{"formula": "BeIn2SnAs2P2", "sg": "C2", "case": "at 2 GPa", "xc": "HISS+SOC", "softest optical mode frequency at q = 0 (negative if unstable) [cm^-1]": 80.24}
{"formula": "rhombohedral C₂Sc₃", "sg": "R3̄m, #166", "case": "fixed Sc₃N₂ cell", "xc": "PBEsol", "computed band gap [eV]": 0.0}